PBEsol gives HgIn4As4Se [R3m] an average volume per atom of 28 Å^3/atom.

PBEsol gives the (1 0 0) IrBiS surface [Pca2₁] (6.1 Å slab) an E_vac − E_VBM of 4.5 eV.